formula  space group  theory  energy of formation [eV/atom]
PbK4Ge3  #117  r2SCAN  -0.3